Within PBE0-D3(BJ) on r2SCAN+rVV10 geometries, the reaction Si-H + H2O → Si-OH + H2 of one molecule with one Si-H bond in hydrogenated amorphous silicon carbonitride (SiCN:H) with 21% H (modelled as Si46N32C26H28) (at one 1.49 Å bond picked for a low transition state and for a low product, with the attacked Si bonded to 1 H and 3 N, and the leaving H to 1 Si) (remark: the same calculation in r2SCAN+rVV10 missed its lab check on reaction energies; the glass is a bond-switching model; this glass's gap and easiest reactions may be those of defects) is found to have an overall reaction energy from the separated molecule and glass to the reacted glass and gaseous by-product (negative if exothermic) of -1.21 eV.
Ir(C2H4)2(ads) → Ir(C2H4)(ads) + C2H4(ads) on Ir(111) was studied in r2SCAN+rVV10//rev-vdW-DF2 (remark: this method puts whole depositions too far uphill), where its reaction energy with each species adsorbed separately equals -0.21 eV.
The reaction Mo(PhEt)2 → Mo(PhEt)* + PhEt* (Mo(PhEt)2 = bis(ethylbenzene)molybdenum) at a full inhibitor layer of 3-hexyne (bound by hexyne → C6H9* + ½ H2; 2.8 per nm²), less one molecule per cell, on bare TiN(100) slab (1.78 nm² cell) was studied in r2SCAN+rVV10 (remark: not checked against measurements; a structure isn't fully relaxed; other bonds change too; the inhibitors move aside, over an unknown barrier), where its reaction energy with the products still adsorbed, referenced to the separated reactants equals -0.81 eV.
the reaction cyclo[CCCHCHCH]* → CHCHCHCC* on Ni-terminated δ-Ni2Si(100) (axes b < a < c) was studied in r2SCAN+rVV10//rev-vdW-DF2 (remark: not checked against measurements), where its reaction energy with each species adsorbed separately equals 0.66 eV.
Within optB88-vdW//rev-vdW-DF2, the reaction W(Cp)* → W* + (Cp)* on W(110) (remark: this method puts whole depositions too far uphill) is found to have a reaction energy with each species adsorbed separately of 0.12 eV.
the reaction B2* → 2 B* on Al-terminated γ-TiAl(110) was studied in r2SCAN+rVV10//rev-vdW-DF2 (remark: not checked against measurements; the slab's lower magnetic state isn't used), where its reaction energy with each species adsorbed separately equals 0.86 eV.
The reaction O-H* + Hf(NMe2)4 → O-Hf(NMe2)3* + HNMe2 (Hf(NMe2)4 = tetrakis(dimethylamido)hafnium) at a full inhibitor layer of trimethoxy(propyl)silane (bound by Si(nPr)(OMe)3 + H* → SiC5H13O2* + CH4O; 2.0 per nm²), less one molecule per cell, on amorphous TiO2 with 4.1 OH per 100 Å² of surface (1.46 nm² cell) was studied in optB88-vdW//r2SCAN+rVV10 (remark: not checked against measurements; one patch of a glass that a learned potential made), where its reaction energy with the products still adsorbed, referenced to the separated reactants equals -2.46 eV and its reaction energy from the separated reactants to the separated products equals -1.89 eV.
The reaction C3H9Si* + H2O → C3H10OSi + H* at a full inhibitor layer of (dimethylamino)trimethylsilane (bound by SiMe3(NMe2) + H* → SiC3H9* + C2H7N; 3.9 per nm²) on amorphous Ta2O5 with 4.7 OH per 100 Å² of surface (1.27 nm² cell) was studied in ωB97M-V//r2SCAN+rVV10 (remark: r2SCAN+rVV10 missed its lab check on layers' densities and losses; one patch of a glass that a learned potential made; the slab has a lower form), where its reaction energy with the products still adsorbed, referenced to the separated reactants equals -0.19 eV, its reaction energy from the separated reactants to the separated products equals 0.81 eV and its desorption energy of the gaseous by-product equals 1.00 eV.
The reaction Si-H + H2 → Si-H + H2 of one molecule with one Si-H bond in hydrogenated amorphous silicon carbide (SiC:H) with 42% H (modelled as Si40C44H60) (mean over 3 typical bonds) was studied in PBE0-D3(BJ) on r2SCAN+rVV10 geometries (remark: the same calculation in r2SCAN+rVV10 missed its lab check on reaction energies; the glass is a bond-switching model; an exchange, so it measures only a rearrangement of the glass), where its overall reaction energy from the separated molecule and glass to the reacted glass and gaseous by-product (negative if exothermic) equals 0.00 eV.
dissociation of adsorbed SiH2Cl into SiHCl* and H* on Si-terminated NiSi2(111) was studied in optB88-vdW//rev-vdW-DF2 (remark: not checked against measurements), where its reaction energy with each species adsorbed separately equals 0.09 eV.
The reaction O-H* + Mo(NMe2)4 → O-Mo(NMe2)3* + HNMe2 (Mo(NMe2)4 = tetrakis(dimethylamido)molybdenum) on wz-CoO(0001) with 5.7 bridging OH nm⁻², as a model of the native oxide on cobalt (1.40 nm² cell) was studied in optB88-vdW//r2SCAN+rVV10 (remark: not checked against measurements; this method nearly closes the oxide's gap), where its reaction energy with the products still adsorbed, referenced to the separated reactants equals -2.37 eV, its reaction energy from the separated reactants to the separated products equals -1.63 eV and its desorption energy of the gaseous by-product equals 0.75 eV.
Within optB88-vdW//rev-vdW-DF2, the reaction SiO* → O* + Si* on Si-terminated CoSi2(111) (remark: not checked against measurements) is found to have a reaction energy with each species adsorbed separately of 0.82 eV.